DFT results

Q: What does detailed balance with unit sticking on RPBE//rev-vdW-DF2 give for N2H4 adsorbed on Mo(111) (remark: the same calculation in rev-vdW-DF2 missed its lab check on binding energies)?
A: The lg(k_des/s⁻¹) at T = 200 °C is 10.1, the lg(k_des/s⁻¹) at T = 300 °C is 11.2 and the lg(k_des/s⁻¹) at T = 400 °C is 12.0.